First-principles data

Q: What does HSEsol give for Sr4SnN4 (space group P-1)?
A: The total magnetic moment per atom is 0.0 μB/atom.

Q: What does r2SCAN meta-GGA give for ScHf2Sb (space group P42/mmc, #131) (remark: the magnetic order is undecided)?
A: The total magnetic moment per atom is 0.0 μB/atom.

Q: What does r2SCAN meta-GGA give for Li2Sr2Si5O13 (space group P-1, #2)?
A: The total magnetic moment per atom is 0.0 μB/atom.

Q: What does DFT (PBEsol) give for SrPt6As2 (space group Pa-3, #205)?
A: The total magnetic moment per atom is 0.0 μB/atom.

Task: estimate the r2SCAN meta-GGA result for Ni4P3S5 (space group R3, #146) (remark: the magnetic order is undecided).
Answer: total magnetic moment per atom 0.1 μB/atom

Task: estimate the HSE06 hybrid DFT result for 4H-SiC.
Answer: total magnetic moment per atom 0.0 μB/atom

Task: estimate the r2SCAN meta-GGA result for ordered Mg0.4Cd0.6Se (space group Cmc21, #36).
Answer: total magnetic moment per atom 0.0 μB/atom

Task: estimate the HSE06+D3 result for Tl4As2S5 (space group Cm).
Answer: total magnetic moment per atom 0.0 μB/atom

Task: estimate the r2SCAN meta-GGA result for BaGeS3 (space group P21/c, #14).
Answer: total magnetic moment per atom 0.0 μB/atom

Task: estimate the r2SCAN meta-GGA result for NiVTe2 (space group P-3m1, #164) (remark: the magnetic order is undecided).
Answer: total magnetic moment per atom 0.0 μB/atom

Q: What does r2SCAN meta-GGA give for Mn5Fe5Ga2 (space group C2/m, #12)?
A: The total magnetic moment per atom is 1.9 μB/atom.

Q: What does r2SCAN meta-GGA give for Ti6CSe2 (space group P-62m)?
A: The total magnetic moment per atom is 0.2 μB/atom.

Q: What does rev-vdW-DF2 give for 9R Li?
A: The total magnetic moment per atom is 0.0 μB/atom.

Q: What does r2SCAN+rVV10 give for Sc5Bi2 (space group Cmcm) (remark: the magnetic order is undecided)?
A: The total magnetic moment per atom is 0.1 μB/atom.

Task: estimate the r2SCAN meta-GGA result for Ti2Ge (space group P-62m, #189).
Answer: total magnetic moment per atom 0.0 μB/atom

Q: What does r2SCAN meta-GGA give for Sr7Pb3N2 (space group Pmna, #53)?
A: The total magnetic moment per atom is 0.0 μB/atom.